Computed values

MoSi2 [I4/mmm, #139], C11b phase, hydrostatic tensile loading | r2SCAN | strain energy (at 0.8% mean linear strain) 5.0 meV/atom | strain energy (at 2% mean linear strain) 30.4 meV/atom | strain energy (at 4% mean linear strain) 113.6 meV/atom | strain energy (at 6% mean linear strain) 238.8 meV/atom | strain energy (at 8% mean linear strain) 396.6 meV/atom | strain energy (at 10% mean linear strain) 579.0 meV/atom
SiO2 [P3121, #152], alpha-quartz form, [2-1-13] tensile test, cell otherwise relaxed | r2SCAN (remark: the indices depend on the axes' setting, which may be turned 180° about c from the usual one) | strain energy (at 7.2% tensile strain) 18.9 meV/atom | strain energy (at 7.5% tensile strain) 20.4 meV/atom | strain energy (at 8.8% tensile strain) 28.1 meV/atom | strain energy (at 10% tensile strain) 38.2 meV/atom | strain energy (at 12.5% tensile strain) 65.1 meV/atom | strain energy (at 15% tensile strain) 101.0 meV/atom
BaTiO3 [P4mm], tetragonal perovskite structure, in tension along [001], other stresses relaxed | r2SCAN (remark: in r2SCAN the structure is unstable, or nearly so, even before it's strained; the structure may change to another form before the highest stress) | strain energy (at 42.5% tensile strain) 172.9 meV/atom | strain energy (at 45% tensile strain) 198.1 meV/atom | strain energy (at 47.5% tensile strain) 226.1 meV/atom | strain energy (at 50% tensile strain) 256.6 meV/atom | strain energy (at 52.5% tensile strain) 289.1 meV/atom | strain energy (at 53.6% tensile strain) 303.1 meV/atom
AuAl2 [Fm-3m, #225], fluorite structure, uniaxial tension along [110], all other stress components relaxed | r2SCAN | strain energy (at 15% tensile strain) 157.6 meV/atom | strain energy (at 17.5% tensile strain) 200.0 meV/atom | strain energy (at 20% tensile strain) 242.1 meV/atom | strain energy (at 22.5% tensile strain) 283.5 meV/atom | strain energy (at 25% tensile strain) 324.1 meV/atom
GaN [P63mc, #186], wurtzite phase, under pure shear stress on the (0001) plane in the [1-100] direction | r2SCAN | strain energy (at 35.9% shear strain) 357.6 meV/atom | strain energy (at 36.8% shear strain) 368.7 meV/atom
NiSi [Pnma, #62], MnP structure with b < a < c, sheared on the (010) plane in the [001] direction, remaining stresses relaxed to zero | r2SCAN | strain energy (at 12.2% shear strain) 56.2 meV/atom | strain energy (at 14% shear strain) 67.3 meV/atom
WSi2 [I4/mmm, #139], C11b-type structure, tensile axis [101], uniaxial stress state | r2SCAN | strain energy (at 1% tensile strain) 2.2 meV/atom | strain energy (at 2.5% tensile strain) 13.3 meV/atom | strain energy (at 5% tensile strain) 49.8 meV/atom | strain energy (at 7.5% tensile strain) 104.0 meV/atom | strain energy (at 10% tensile strain) 170.7 meV/atom
RuSi [Pm-3m, #221], tensile loading in the [111] direction, uniaxial stress state | r2SCAN (remark: past the first instability in r2SCAN) | strain energy (at 10% tensile strain) 69.9 meV/atom | strain energy (at 12.5% tensile strain) 102.6 meV/atom | strain energy (at 15% tensile strain) 137.7 meV/atom | strain energy (at 17.5% tensile strain) 174.1 meV/atom | strain energy (at 20% tensile strain) 211.0 meV/atom | strain energy (at 22.5% tensile strain) 247.8 meV/atom
TiSi2 [Fddd, #70], structure type C54, axis convention c > a > b, shear plane (001), shear direction [010], other σij = 0 | r2SCAN | strain energy (at 1.4% shear strain) 1.0 meV/atom | strain energy (at 3.5% shear strain) 6.4 meV/atom | strain energy (at 7% shear strain) 25.0 meV/atom | strain energy (at 10.5% shear strain) 55.4 meV/atom | strain energy (at 14% shear strain) 96.9 meV/atom | strain energy (at 17.5% shear strain) 148.7 meV/atom
CdTe [F-43m, #216], fully relaxed (111)[11-2] shear deformation | r2SCAN | strain energy (at 42% shear strain) 121.9 meV/atom | strain energy (at 45.5% shear strain) 137.3 meV/atom | strain energy (at 49% shear strain) 152.9 meV/atom | strain energy (at 51.3% shear strain) 162.7 meV/atom | strain energy (at 52.5% shear strain) 168.3 meV/atom | strain energy (at 54.2% shear strain) 175.7 meV/atom
AlN [P63mc, #186], ordered alloy with phosphorus at a site fraction x = 1/8 on the nitrogen sublattice, hexagonal wurtzite, P3m1-symmetric Al8N7P cell with no net charge, shear deformation in the (10-10)[-12-10] system, otherwise stress-free | r2SCAN | strain energy (at 1.4% shear strain) 0.8 meV/atom | strain energy (at 3.5% shear strain) 4.8 meV/atom | strain energy (at 7% shear strain) 18.8 meV/atom | strain energy (at 10.5% shear strain) 41.2 meV/atom | strain energy (at 14% shear strain) 70.6 meV/atom | strain energy (at 17.5% shear strain) 104.7 meV/atom
Si [Fd-3m], ordered alloy with Sb on 1 of 16 Si sites, neutral Si15Sb cell of symmetry F-43m, in shear on (111) along [11-2], other stresses relaxed | r2SCAN | strain energy (at 1.4% shear strain) 0.5 meV/atom | strain energy (at 3.5% shear strain) 2.8 meV/atom | strain energy (at 7% shear strain) 10.4 meV/atom | strain energy (at 10.5% shear strain) 21.8 meV/atom | strain energy (at 14% shear strain) 37.9 meV/atom | strain energy (at 17.5% shear strain) 59.3 meV/atom
Ni [Fm-3m, #225], fully relaxed (110)[1-10] shear deformation | PBEsol | strain energy (at 19.2% shear strain) 65.2 meV/atom | strain energy (at 21% shear strain) 73.9 meV/atom
GaAs [F-43m, #216], under uniaxial compression along [100], all other stress components relaxed | r2SCAN | strain energy (at 0.8% compressive strain) 0.4 meV/atom | strain energy (at 2% compressive strain) 2.4 meV/atom | strain energy (at 4% compressive strain) 9.6 meV/atom | strain energy (at 6% compressive strain) 21.3 meV/atom | strain energy (at 8% compressive strain) 37.1 meV/atom | strain energy (at 10% compressive strain) 56.7 meV/atom
HfO2 [P21/c, #14], baddeleyite, a < b < c, β = 100°, triaxial tension with σ1 = σ2 = σ3 | r2SCAN | strain energy (at 0.8% mean linear strain) 4.1 meV/atom | strain energy (at 1.4% mean linear strain) 12.9 meV/atom | strain energy (at 1.7% mean linear strain) 19.0 meV/atom | strain energy (at 2% mean linear strain) 26.2 meV/atom | strain energy (at 2.5% mean linear strain) 40.3 meV/atom | strain energy (at 3% mean linear strain) 56.4 meV/atom
La2O3 [P-3m1], A-type structure, in shear on (11-20) along [0001], other stresses relaxed | r2SCAN (remark: the indices depend on the axes' setting, which may be turned 180° about c from the usual one) | strain energy (at 21% shear strain) 73.4 meV/atom | strain energy (at 24.5% shear strain) 92.1 meV/atom | strain energy (at 28% shear strain) 111.1 meV/atom | strain energy (at 31.5% shear strain) 130.5 meV/atom | strain energy (at 35% shear strain) 150.2 meV/atom | strain energy (at 36.8% shear strain) 159.9 meV/atom